Relaxed structures from a DFT study of NH3 adsorbed on Ir(111) precovered with 1.2 (Cp) per nm²

They can include metastable forms and reference structures, such as a clean host or a free molecule. Learned potentials proposed many of the starting structures, and made any amorphous part.

A slab (C10H13Ir150N), relaxed in rev-vdW-DF2 with the first 100 atoms held:
174
Lattice="13.643 0 0 -6.8215 11.8152 0 0 0 27.5" pbc="T T F"
Ir 1.364 0.788 6
Ir 4.093 0.788 6
Ir 6.821 0.788 6
Ir 9.55 0.788 6
Ir 12.279 0.788 6
Ir 0 3.151 6
Ir 2.729 3.151 6
Ir 5.457 3.151 6
Ir 8.186 3.151 6
Ir 10.914 3.151 6
Ir -1.364 5.514 6
Ir 1.364 5.514 6
Ir 4.093 5.514 6
Ir 6.822 5.514 6
Ir 9.55 5.514 6
Ir -2.729 7.877 6
Ir 0 7.877 6
Ir 2.729 7.877 6
Ir 5.457 7.877 6
Ir 8.186 7.877 6
Ir -4.093 10.24 6
Ir -1.364 10.24 6
Ir 1.364 10.24 6
Ir 4.093 10.24 6
Ir 6.822 10.24 6
Ir 0 0 8.228
Ir 2.729 0 8.228
Ir 5.457 0 8.228
Ir 8.186 0 8.228
Ir 10.914 0 8.228
Ir -1.364 2.363 8.228
Ir 1.364 2.363 8.228
Ir 4.093 2.363 8.228
Ir 6.822 2.363 8.228
Ir 9.55 2.363 8.228
Ir -2.729 4.726 8.228
Ir 0 4.726 8.228
Ir 2.729 4.726 8.228
Ir 5.457 4.726 8.228
Ir 8.186 4.726 8.228
Ir -4.093 7.089 8.228
Ir -1.364 7.089 8.228
Ir 1.364 7.089 8.228
Ir 4.093 7.089 8.228
Ir 6.821 7.089 8.228
Ir -5.457 9.452 8.228
Ir -2.729 9.452 8.228
Ir 0 9.452 8.228
Ir 2.729 9.452 8.228
Ir 5.457 9.452 8.228
Ir 0 1.575 10.456
Ir 2.729 1.575 10.456
Ir 5.457 1.575 10.456
Ir 8.186 1.575 10.456
Ir 10.914 1.575 10.456
Ir -1.364 3.938 10.456
Ir 1.364 3.938 10.456
Ir 4.093 3.938 10.456
Ir 6.822 3.938 10.456
Ir 9.55 3.938 10.456
Ir -2.729 6.301 10.456
Ir 0 6.301 10.456
Ir 2.729 6.301 10.456
Ir 5.457 6.301 10.456
Ir 8.186 6.301 10.456
Ir -4.093 8.665 10.456
Ir -1.364 8.665 10.456
Ir 1.364 8.665 10.456
Ir 4.093 8.665 10.456
Ir 6.821 8.665 10.456
Ir -5.457 11.027 10.456
Ir -2.729 11.027 10.456
Ir 0 11.027 10.456
Ir 2.729 11.027 10.456
Ir 5.457 11.027 10.456
Ir 1.364 0.788 12.684
Ir 4.093 0.788 12.684
Ir 6.821 0.788 12.684
Ir 9.55 0.788 12.684
Ir 12.279 0.788 12.684
Ir 0 3.151 12.684
Ir 2.729 3.151 12.684
Ir 5.457 3.151 12.684
Ir 8.186 3.151 12.684
Ir 10.914 3.151 12.684
Ir -1.364 5.514 12.684
Ir 1.364 5.514 12.684
Ir 4.093 5.514 12.684
Ir 6.822 5.514 12.684
Ir 9.55 5.514 12.684
Ir -2.729 7.877 12.684
Ir 0 7.877 12.684
Ir 2.729 7.877 12.684
Ir 5.457 7.877 12.684
Ir 8.186 7.877 12.684
Ir -4.093 10.24 12.684
Ir -1.364 10.24 12.684
Ir 1.364 10.24 12.684
Ir 4.093 10.24 12.684
Ir 6.822 10.24 12.684
Ir 2.732 0.007 14.912
Ir 5.463 0 14.898
Ir 1.373 2.358 14.913
Ir 4.093 2.358 14.91
Ir 6.828 2.372 14.903
Ir 9.553 2.377 14.919
Ir 12.274 2.365 14.888
Ir -0.002 4.727 14.891
Ir 2.733 4.73 14.901
Ir 5.47 4.725 14.902
Ir 8.188 4.726 14.92
Ir 10.897 4.719 14.912
Ir -1.363 7.089 14.899
Ir 1.372 7.105 14.905
Ir 4.094 7.103 14.912
Ir 6.835 7.084 14.918
Ir 9.538 7.076 14.91
Ir -2.728 9.45 14.892
Ir 0.018 9.442 14.914
Ir 2.733 9.448 14.918
Ir 5.443 9.438 14.921
Ir 8.187 9.445 14.888
Ir 1.371 11.81 14.907
Ir 4.086 11.806 14.907
Ir 6.82 11.813 14.896
Ir 8.18 1.549 17.058
Ir -0.012 1.575 17.076
Ir 5.462 1.563 17.079
Ir 10.939 1.577 17.077
Ir -1.339 3.926 17.073
Ir 4.089 3.947 17.073
Ir 1.357 3.952 17.079
Ir -2.693 6.322 17.052
Ir -0.018 6.285 17.073
Ir 2.726 6.258 17.054
Ir 5.445 6.304 17.051
Ir -4.089 8.695 17.079
Ir -1.383 8.659 17.075
Ir 6.843 8.681 17.075
Ir -5.46 11.017 17.077
Ir -2.722 11.017 17.08
Ir -0.036 11.044 17.06
Ir 2.731 11.055 17.148
Ir 5.496 11.052 17.067
Ir 2.725 1.575 17.153
Ir 6.792 3.921 17.157
Ir 9.573 3.916 17.269
Ir 8.182 6.331 17.269
Ir 1.334 8.659 17.262
Ir 4.12 8.664 17.273
C 7.322 4.223 19.199
C 2.729 10.465 19.195
N 2.723 1.565 19.306
C 8.702 3.65 19.275
C 9.668 4.714 19.31
C 7.519 5.704 19.275
C 8.925 6.005 19.31
C 1.973 8.192 19.309
C 3.463 8.186 19.313
C 1.54 9.562 19.27
C 3.911 9.552 19.276
H 1.907 1.04 19.638
H 3.581 1.117 19.643
H 2.675 2.53 19.648
H 8.886 2.652 19.675
H 10.666 4.627 19.74
H 6.751 6.364 19.681
H 9.35 6.911 19.742
H 1.395 7.375 19.742
H 4.028 7.362 19.75
H 0.582 9.905 19.663
H 4.867 9.889 19.678
H 6.554 3.779 19.845
H 2.732 11.355 19.836

A slab (C10H13Ir150N), relaxed in rev-vdW-DF2 with the first 100 atoms held:
174
Lattice="13.643 0 0 -6.8215 11.8152 0 0 0 27.5" pbc="T T F"
Ir 1.364 0.788 6
Ir 4.093 0.788 6
Ir 6.821 0.788 6
Ir 9.55 0.788 6
Ir 12.279 0.788 6
Ir 0 3.151 6
Ir 2.729 3.151 6
Ir 5.457 3.151 6
Ir 8.186 3.151 6
Ir 10.914 3.151 6
Ir -1.364 5.514 6
Ir 1.364 5.514 6
Ir 4.093 5.514 6
Ir 6.822 5.514 6
Ir 9.55 5.514 6
Ir -2.729 7.877 6
Ir 0 7.877 6
Ir 2.729 7.877 6
Ir 5.457 7.877 6
Ir 8.186 7.877 6
Ir -4.093 10.24 6
Ir -1.364 10.24 6
Ir 1.364 10.24 6
Ir 4.093 10.24 6
Ir 6.822 10.24 6
Ir 0 0 8.228
Ir 2.729 0 8.228
Ir 5.457 0 8.228
Ir 8.186 0 8.228
Ir 10.914 0 8.228
Ir -1.364 2.363 8.228
Ir 1.364 2.363 8.228
Ir 4.093 2.363 8.228
Ir 6.822 2.363 8.228
Ir 9.55 2.363 8.228
Ir -2.729 4.726 8.228
Ir 0 4.726 8.228
Ir 2.729 4.726 8.228
Ir 5.457 4.726 8.228
Ir 8.186 4.726 8.228
Ir -4.093 7.089 8.228
Ir -1.364 7.089 8.228
Ir 1.364 7.089 8.228
Ir 4.093 7.089 8.228
Ir 6.821 7.089 8.228
Ir -5.457 9.452 8.228
Ir -2.729 9.452 8.228
Ir 0 9.452 8.228
Ir 2.729 9.452 8.228
Ir 5.457 9.452 8.228
Ir 0 1.575 10.456
Ir 2.729 1.575 10.456
Ir 5.457 1.575 10.456
Ir 8.186 1.575 10.456
Ir 10.914 1.575 10.456
Ir -1.364 3.938 10.456
Ir 1.364 3.938 10.456
Ir 4.093 3.938 10.456
Ir 6.822 3.938 10.456
Ir 9.55 3.938 10.456
Ir -2.729 6.301 10.456
Ir 0 6.301 10.456
Ir 2.729 6.301 10.456
Ir 5.457 6.301 10.456
Ir 8.186 6.301 10.456
Ir -4.093 8.665 10.456
Ir -1.364 8.665 10.456
Ir 1.364 8.665 10.456
Ir 4.093 8.665 10.456
Ir 6.821 8.665 10.456
Ir -5.457 11.027 10.456
Ir -2.729 11.027 10.456
Ir 0 11.027 10.456
Ir 2.729 11.027 10.456
Ir 5.457 11.027 10.456
Ir 1.364 0.788 12.684
Ir 4.093 0.788 12.684
Ir 6.821 0.788 12.684
Ir 9.55 0.788 12.684
Ir 12.279 0.788 12.684
Ir 0 3.151 12.684
Ir 2.729 3.151 12.684
Ir 5.457 3.151 12.684
Ir 8.186 3.151 12.684
Ir 10.914 3.151 12.684
Ir -1.364 5.514 12.684
Ir 1.364 5.514 12.684
Ir 4.093 5.514 12.684
Ir 6.822 5.514 12.684
Ir 9.55 5.514 12.684
Ir -2.729 7.877 12.684
Ir 0 7.877 12.684
Ir 2.729 7.877 12.684
Ir 5.457 7.877 12.684
Ir 8.186 7.877 12.684
Ir -4.093 10.24 12.684
Ir -1.364 10.24 12.684
Ir 1.364 10.24 12.684
Ir 4.093 10.24 12.684
Ir 6.822 10.24 12.684
Ir 2.733 0.004 14.918
Ir -1.364 2.362 14.887
Ir 1.374 2.356 14.912
Ir 4.09 2.356 14.916
Ir 6.822 2.363 14.893
Ir 9.547 2.361 14.895
Ir -2.731 4.731 14.894
Ir -0.002 4.733 14.895
Ir 2.734 4.727 14.893
Ir 5.465 4.734 14.903
Ir 8.188 4.746 14.921
Ir -1.364 7.108 14.913
Ir 1.365 7.108 14.913
Ir 4.1 7.091 14.904
Ir 6.826 7.09 14.917
Ir 9.539 7.086 14.911
Ir -2.721 9.439 14.921
Ir 0.002 9.449 14.917
Ir 2.72 9.438 14.92
Ir 5.476 9.445 14.921
Ir 8.179 9.441 14.906
Ir -6.816 11.808 14.889
Ir -1.359 11.809 14.903
Ir 1.36 11.804 14.903
Ir 4.09 11.809 14.898
Ir -0.019 1.576 17.075
Ir 5.475 1.581 17.077
Ir 8.194 1.583 17.08
Ir 10.918 1.58 17.084
Ir -1.361 3.929 17.079
Ir 4.088 3.944 17.08
Ir 6.823 3.894 17.06
Ir 9.57 3.922 17.078
Ir 1.358 3.953 17.071
Ir -2.727 6.269 17.069
Ir -0.004 6.254 17.055
Ir 2.735 6.278 17.071
Ir 5.431 6.282 17.148
Ir -4.081 8.677 17.053
Ir 4.082 8.675 17.057
Ir -5.473 11.044 17.073
Ir -2.749 11.037 17.059
Ir 0.001 11.06 17.148
Ir 2.763 11.053 17.061
Ir 5.462 11.057 17.079
Ir 2.723 1.58 17.161
Ir 8.204 6.271 17.276
Ir -1.39 8.653 17.27
Ir 1.397 8.659 17.27
Ir 6.811 8.691 17.278
C 5.939 6.575 19.195
C 0 10.466 19.196
N 2.713 1.611 19.314
C 7.316 5.996 19.274
C 8.285 7.058 19.319
C 6.139 8.056 19.275
C -0.729 8.183 19.309
C 0.761 8.194 19.311
C 7.546 8.351 19.318
C -1.179 9.549 19.273
C 1.191 9.566 19.273
H 2.086 2.356 19.636
H 2.381 0.708 19.666
H 3.664 1.792 19.652
H 7.495 4.996 19.671
H -1.292 7.359 19.748
H 1.338 7.378 19.746
H 5.37 8.717 19.678
H -2.136 9.881 19.678
H 2.145 9.916 19.669
H 5.166 6.132 19.834
H 9.277 6.962 19.762
H 7.968 9.255 19.758
H -0.001 11.357 19.836

A slab (C10H13Ir150N), relaxed in rev-vdW-DF2 with the first 100 atoms held:
174
Lattice="13.643 0 0 -6.8215 11.8152 0 0 0 27.5" pbc="T T F"
Ir 1.364 0.788 6
Ir 4.093 0.788 6
Ir 6.821 0.788 6
Ir 9.55 0.788 6
Ir 12.279 0.788 6
Ir 0 3.151 6
Ir 2.729 3.151 6
Ir 5.457 3.151 6
Ir 8.186 3.151 6
Ir 10.914 3.151 6
Ir -1.364 5.514 6
Ir 1.364 5.514 6
Ir 4.093 5.514 6
Ir 6.822 5.514 6
Ir 9.55 5.514 6
Ir -2.729 7.877 6
Ir 0 7.877 6
Ir 2.729 7.877 6
Ir 5.457 7.877 6
Ir 8.186 7.877 6
Ir -4.093 10.24 6
Ir -1.364 10.24 6
Ir 1.364 10.24 6
Ir 4.093 10.24 6
Ir 6.822 10.24 6
Ir 0 0 8.228
Ir 2.729 0 8.228
Ir 5.457 0 8.228
Ir 8.186 0 8.228
Ir 10.914 0 8.228
Ir -1.364 2.363 8.228
Ir 1.364 2.363 8.228
Ir 4.093 2.363 8.228
Ir 6.822 2.363 8.228
Ir 9.55 2.363 8.228
Ir -2.729 4.726 8.228
Ir 0 4.726 8.228
Ir 2.729 4.726 8.228
Ir 5.457 4.726 8.228
Ir 8.186 4.726 8.228
Ir -4.093 7.089 8.228
Ir -1.364 7.089 8.228
Ir 1.364 7.089 8.228
Ir 4.093 7.089 8.228
Ir 6.821 7.089 8.228
Ir -5.457 9.452 8.228
Ir -2.729 9.452 8.228
Ir 0 9.452 8.228
Ir 2.729 9.452 8.228
Ir 5.457 9.452 8.228
Ir 0 1.575 10.456
Ir 2.729 1.575 10.456
Ir 5.457 1.575 10.456
Ir 8.186 1.575 10.456
Ir 10.914 1.575 10.456
Ir -1.364 3.938 10.456
Ir 1.364 3.938 10.456
Ir 4.093 3.938 10.456
Ir 6.822 3.938 10.456
Ir 9.55 3.938 10.456
Ir -2.729 6.301 10.456
Ir 0 6.301 10.456
Ir 2.729 6.301 10.456
Ir 5.457 6.301 10.456
Ir 8.186 6.301 10.456
Ir -4.093 8.665 10.456
Ir -1.364 8.665 10.456
Ir 1.364 8.665 10.456
Ir 4.093 8.665 10.456
Ir 6.821 8.665 10.456
Ir -5.457 11.027 10.456
Ir -2.729 11.027 10.456
Ir 0 11.027 10.456
Ir 2.729 11.027 10.456
Ir 5.457 11.027 10.456
Ir 1.364 0.788 12.684
Ir 4.093 0.788 12.684
Ir 6.821 0.788 12.684
Ir 9.55 0.788 12.684
Ir 12.279 0.788 12.684
Ir 0 3.151 12.684
Ir 2.729 3.151 12.684
Ir 5.457 3.151 12.684
Ir 8.186 3.151 12.684
Ir 10.914 3.151 12.684
Ir -1.364 5.514 12.684
Ir 1.364 5.514 12.684
Ir 4.093 5.514 12.684
Ir 6.822 5.514 12.684
Ir 9.55 5.514 12.684
Ir -2.729 7.877 12.684
Ir 0 7.877 12.684
Ir 2.729 7.877 12.684
Ir 5.457 7.877 12.684
Ir 8.186 7.877 12.684
Ir -4.093 10.24 12.684
Ir -1.364 10.24 12.684
Ir 1.364 10.24 12.684
Ir 4.093 10.24 12.684
Ir 6.822 10.24 12.684
Ir 2.722 0.004 14.905
Ir 5.458 0.002 14.89
Ir -1.358 2.359 14.89
Ir 1.369 2.377 14.91
Ir 4.093 2.386 14.909
Ir 6.823 2.366 14.89
Ir 9.552 2.369 14.915
Ir 0.016 4.715 14.918
Ir 2.731 4.724 14.918
Ir 5.443 4.721 14.915
Ir 8.191 4.723 14.919
Ir 10.911 4.722 14.915
Ir -1.356 7.084 14.893
Ir 1.379 7.081 14.907
Ir 4.095 7.088 14.925
Ir 6.818 7.104 14.915
Ir 9.549 7.087 14.89
Ir 0.009 9.447 14.896
Ir 2.743 9.443 14.907
Ir 8.166 9.441 14.909
Ir -2.73 9.45 14.89
Ir 5.46 9.451 14.918
Ir 1.373 11.811 14.893
Ir 4.11 11.807 14.918
Ir 6.812 11.804 14.91
Ir 5.498 6.278 17.048
Ir 2.736 1.533 17.052
Ir -0.022 1.588 17.072
Ir 5.478 1.557 17.072
Ir 8.169 1.559 17.078
Ir 10.922 1.585 17.074
Ir -1.369 3.927 17.074
Ir 6.826 3.916 17.073
Ir -2.723 6.324 17.078
Ir -0.033 6.325 17.058
Ir 2.714 6.319 17.147
Ir 8.208 6.309 17.073
Ir -4.067 8.656 17.072
Ir -1.367 8.669 17.083
Ir 1.348 8.674 17.075
Ir 4.07 8.668 17.147
Ir -5.417 11.043 17.052
Ir -2.722 11.024 17.074
Ir -0.005 11.027 17.083
Ir 2.691 11.044 17.058
Ir 9.549 3.939 17.172
Ir 1.331 3.932 17.272
Ir 4.122 3.926 17.277
Ir 6.847 8.645 17.277
Ir 5.446 11.06 17.272
C 2.722 5.734 19.196
C 4.581 8.954 19.196
C 1.98 3.456 19.314
C 3.47 3.455 19.313
N 9.555 3.936 19.321
C 1.538 4.822 19.276
C 3.908 4.825 19.276
C 5.962 8.381 19.276
C 6.928 9.446 19.313
C 4.779 10.435 19.276
C 6.183 10.735 19.314
H 1.409 2.635 19.749
H 8.719 3.448 19.66
H 10.396 3.452 19.654
H 9.557 4.903 19.66
H 0.582 5.165 19.673
H 4.863 5.16 19.684
H 6.149 7.387 19.684
H 4.004 11.091 19.673
H 6.608 11.64 19.749
H 4.042 2.637 19.75
H 2.712 6.619 19.843
H 3.81 8.52 19.843
H 7.924 9.36 19.75

A slab (C10H13Ir150N), relaxed in rev-vdW-DF2 with the first 100 atoms held:
174
Lattice="13.643 0 0 -6.8215 11.8152 0 0 0 27.5" pbc="T T F"
Ir 1.364 0.788 6
Ir 4.093 0.788 6
Ir 6.821 0.788 6
Ir 9.55 0.788 6
Ir 12.279 0.788 6
Ir 0 3.151 6
Ir 2.729 3.151 6
Ir 5.457 3.151 6
Ir 8.186 3.151 6
Ir 10.914 3.151 6
Ir -1.364 5.514 6
Ir 1.364 5.514 6
Ir 4.093 5.514 6
Ir 6.822 5.514 6
Ir 9.55 5.514 6
Ir -2.729 7.877 6
Ir 0 7.877 6
Ir 2.729 7.877 6
Ir 5.457 7.877 6
Ir 8.186 7.877 6
Ir -4.093 10.24 6
Ir -1.364 10.24 6
Ir 1.364 10.24 6
Ir 4.093 10.24 6
Ir 6.822 10.24 6
Ir 0 0 8.228
Ir 2.729 0 8.228
Ir 5.457 0 8.228
Ir 8.186 0 8.228
Ir 10.914 0 8.228
Ir -1.364 2.363 8.228
Ir 1.364 2.363 8.228
Ir 4.093 2.363 8.228
Ir 6.822 2.363 8.228
Ir 9.55 2.363 8.228
Ir -2.729 4.726 8.228
Ir 0 4.726 8.228
Ir 2.729 4.726 8.228
Ir 5.457 4.726 8.228
Ir 8.186 4.726 8.228
Ir -4.093 7.089 8.228
Ir -1.364 7.089 8.228
Ir 1.364 7.089 8.228
Ir 4.093 7.089 8.228
Ir 6.821 7.089 8.228
Ir -5.457 9.452 8.228
Ir -2.729 9.452 8.228
Ir 0 9.452 8.228
Ir 2.729 9.452 8.228
Ir 5.457 9.452 8.228
Ir 0 1.575 10.456
Ir 2.729 1.575 10.456
Ir 5.457 1.575 10.456
Ir 8.186 1.575 10.456
Ir 10.914 1.575 10.456
Ir -1.364 3.938 10.456
Ir 1.364 3.938 10.456
Ir 4.093 3.938 10.456
Ir 6.822 3.938 10.456
Ir 9.55 3.938 10.456
Ir -2.729 6.301 10.456
Ir 0 6.301 10.456
Ir 2.729 6.301 10.456
Ir 5.457 6.301 10.456
Ir 8.186 6.301 10.456
Ir -4.093 8.665 10.456
Ir -1.364 8.665 10.456
Ir 1.364 8.665 10.456
Ir 4.093 8.665 10.456
Ir 6.821 8.665 10.456
Ir -5.457 11.027 10.456
Ir -2.729 11.027 10.456
Ir 0 11.027 10.456
Ir 2.729 11.027 10.456
Ir 5.457 11.027 10.456
Ir 1.364 0.788 12.684
Ir 4.093 0.788 12.684
Ir 6.821 0.788 12.684
Ir 9.55 0.788 12.684
Ir 12.279 0.788 12.684
Ir 0 3.151 12.684
Ir 2.729 3.151 12.684
Ir 5.457 3.151 12.684
Ir 8.186 3.151 12.684
Ir 10.914 3.151 12.684
Ir -1.364 5.514 12.684
Ir 1.364 5.514 12.684
Ir 4.093 5.514 12.684
Ir 6.822 5.514 12.684
Ir 9.55 5.514 12.684
Ir -2.729 7.877 12.684
Ir 0 7.877 12.684
Ir 2.729 7.877 12.684
Ir 5.457 7.877 12.684
Ir 8.186 7.877 12.684
Ir -4.093 10.24 12.684
Ir -1.364 10.24 12.684
Ir 1.364 10.24 12.684
Ir 4.093 10.24 12.684
Ir 6.822 10.24 12.684
Ir 2.729 0.008 14.912
Ir 5.457 0.001 14.892
Ir -1.361 2.367 14.89
Ir 1.372 2.364 14.918
Ir 4.085 2.365 14.916
Ir 6.819 2.37 14.895
Ir 9.55 2.365 14.894
Ir -2.726 4.733 14.891
Ir 0 4.744 14.917
Ir 2.73 4.737 14.906
Ir 5.46 4.739 14.901
Ir 8.188 4.747 14.921
Ir -1.349 7.083 14.911
Ir 1.364 7.091 14.917
Ir 4.092 7.087 14.925
Ir 6.823 7.091 14.919
Ir 9.535 7.085 14.912
Ir -2.731 9.446 14.9
Ir 0.02 9.439 14.909
Ir 2.719 9.442 14.918
Ir 5.472 9.442 14.921
Ir 8.172 9.44 14.904
Ir -6.817 11.81 14.89
Ir 1.367 11.808 14.89
Ir 4.095 11.811 14.895
Ir -1.396 8.688 17.048
Ir 4.093 8.71 17.046
Ir -0.021 1.57 17.076
Ir 5.475 1.567 17.081
Ir 8.187 1.573 17.077
Ir 10.912 1.578 17.088
Ir -1.384 3.919 17.08
Ir 1.358 3.914 17.058
Ir 4.1 3.938 17.076
Ir 6.821 3.895 17.06
Ir 9.566 3.922 17.075
Ir -2.731 6.276 17.065
Ir 2.736 6.281 17.148
Ir 5.448 6.282 17.143
Ir -4.06 8.691 17.052
Ir -5.465 11.042 17.072
Ir -2.712 11.021 17.075
Ir -0.004 11.057 17.07
Ir 2.728 11.06 17.078
Ir 5.458 11.06 17.078
Ir 2.726 1.575 17.162
Ir -0.03 6.28 17.275
Ir 8.209 6.274 17.275
Ir 1.371 8.703 17.269
Ir 6.813 8.697 17.273
C 2.222 6.589 19.194
C 5.951 6.582 19.193
N 2.748 1.55 19.314
C 0.837 6.027 19.276
C 7.33 6.008 19.275
C -0.12 7.099 19.309
C 8.296 7.072 19.314
C 2.036 8.072 19.27
C 6.147 8.064 19.272
C 0.632 8.385 19.305
C 7.554 8.363 19.311
H 3.198 0.685 19.633
H 1.786 1.591 19.666
H 3.281 2.357 19.655
H 0.644 5.034 19.683
H 7.512 5.009 19.675
H -1.115 7.019 19.747
H 2.805 8.729 19.68
H 5.384 8.726 19.684
H 0.217 9.294 19.742
H 7.976 9.267 19.749
H 2.982 6.14 19.846
H 5.187 6.135 19.841
H 9.29 6.983 19.753
